Computed values

the fourth transition state in the aqueous cleavage of the Si-N bond of Si(OH)2F-NHSiH3 (a cluster model of silicon nitride) by HF with H3PO4, 3 further explicit waters, etchant at 1 mol/L, its parts already together, associative path; at this point: Si-N breaks | ωB97M-V/SMD//B3LYP-D4 | Si-N WBO (bond to leaving group) 0.10 | IAO charge on the central Si atom 2.03 e | partial charge on the leaving nitrogen from intrinsic atomic orbital analysis -1.02 e
β-Si3N4(0001) termination carrying 6.0 OH + 6.0 NH per nm², Ga atom (bonded to 3 C, and to O of the surface) of intact adsorbed GaEt3, adsorbate coverage of 0.67 per nm² | r2SCAN ΔSCF on r2SCAN+rVV10 geometries (remark: not checked against measurements; the surface is metastable, as it has a lower form) | Ga 2p3/2 chemical shift relative to Ga bonded to 3 C in gaseous triethylgallium -1.22 eV | initial-state part of the Ga 2p3/2 shift (relative to Ga bonded to 3 C in gaseous GaEt3) -0.33 eV | final-state (screening) part of the Ga 2p3/2 shift (relative to Ga bonded to 3 C in gaseous GaEt3) -0.89 eV
AlH3(N(CH3)3) adsorbed on Al/Ni-terminated NiAl(110) precovered with 3.0 (EtCp) per nm², slab cell with a surface area of 1.64 nm² | RPBE//rev-vdW-DF2 (remark: the same calculation in rev-vdW-DF2 missed its lab check on clean surfaces; the clean surface's cell may differ in width) | change in adsorption energy relative to the clean surface (positive = weaker binding) 1.00 eV
amorphous Si40O70 cell representing SiOₓ at x = 1.75, one N2 molecule, at rest in the lowest-energy site of one cell, centered 3.05 Å from the nearest atom of the pristine glass, shortest contact N–O 3.08 Å | r2SCAN+rVV10 (remark: the glass is a bond-switching model) | net AIM charge on the molecule -0.01 e | bond length of the molecule 1.112 angstrom | greatest distance moved by any atom of the glass 0.13 angstrom | strain energy of the glass network 0.01 eV
a free-standing (101) film of 6 cation layers cut from anatase (I41/amd) TiO2, 2×1 cell, bare, doped with 2 Nd for Ti and 1 O vacancy per 39 Å² cell, dopants in the outermost cation layer | one-shot HSE06 on r2SCAN+rVV10 orbitals and geometries (remark: the same calculation in r2SCAN+rVV10 missed its lab check) | energy of segregation from the centre of the film (negative if favourable) -0.219 eV per Nd
non-crystalline In–Ga–Zn oxide with [In]:[Ga]:[Zn] = 2:1:1, Zn atom (bonded to 4 O and 1 H; to 5 O without the defect; 1.92 Å from the defect) at an O vacancy holding one H (charge +1; as H on metal; the missing O was bonded to 3 In and 1 Zn; nearest metals In at 2.0 Å, Zn at 2.0 Å, In at 2.3 Å, In at 2.4 Å and Ga at 3.2 Å) | LAK on r2SCAN geometries (remark: such values missed their lab check; a learned potential made the glass) | C_Q(⁶⁷Zn) 35.5 MHz
diffusion of the Si vacancy along the coincidence interface of tetragonal MoSi2(110) with two sheets of graphene, 4:13 coincidence cell, 13.9° rotation, graphene strained 2.1% and 1.8% | r2SCAN+rVV10 (remark: the same calculation in r2SCAN missed its lab check; an idealized interface) | segregation energy relative to the same defect in bulk MoSi2 (negative = favourable) -1.22 eV
diamond cubic Si [Fd-3m], N–Pt defect pair (N(Si)–Pt(Si)), lowest-energy configuration for each charge state | r2SCAN meta-GGA | lowest of the three principal elastic dipole components, charge +1, Fermi level pinned to the VBM (positive = lattice dilation) -23.7 eV | second-largest principal value of the elastic dipole tensor Pij at q = +1 with the Fermi level at the valence band edge (positive sign for expansion) -23.7 eV | highest principal component of the elastic dipole tensor, P_max (charge state +1, Fermi level at the valence band maximum, positive for expansion of the host) -1.5 eV
oxidation by aqueous H2O2 of the Si–Si bond in silicon modeled as a Si(OH)3–SiH2F cluster, reactants plus 3 explicit H2O, etchant conc. 1 M, multistep oxidative route | ωB97M-V/C-PCM//B3LYP-D4 (remark: this method missed its lab check; the change with temperature is unreliable) | log10 of the pseudo-first-order Eyring rate constant per bond in s⁻¹ at 80 °C and 1 mol/L etchant 1.5
sphalerite-type CdTe, P–vacancy defect pair (P(Te)–V(Te)), charge +1, Cs symmetry, local vibrational mode: the highest of 4 found about its light atoms, mainly a stretch of Cd-P | r2SCAN meta-GGA | kinetic energy distribution (KED) fraction for the P atom in the defect 0.87 | fraction of the mode's kinetic energy on a Cd atom 2.46 Å from the defect's P atom 0.09 | tilt of the defect P atom's oscillation direction away from ⟨100⟩ 18 °
H2* → 2 H* on Cp-precovered Ir(111) (2.5 Cp/nm²), slab cell with a surface area of 1.61 nm² | r2SCAN+rVV10//rev-vdW-DF2 (remark: the same calculation in rev-vdW-DF2 missed its lab check on clean surfaces' barriers; the saddle is mainly another motion than the bond's breaking) | activation barrier relative to the adsorbed reactant 0.13 eV | Ea of the reverse step, with the products adsorbed apart as the reference 1.19 eV | transition-state energy relative to the gas-phase reactant 0.02 eV
Al(CH3)3 adsorbate on gamma-TiAl(110) (Al termination) precovered with Ti at 19.0 nm⁻², slab cell with a surface area of 1.37 nm² | rev-vdW-DF2 (remark: the surface itself rearranges; the layer rearranges into a lower form than its reference) | work-function difference between the surface with and without the adsorbate -0.27 eV | top harmonic vibrational frequency of the adsorbed species 3014 cm^-1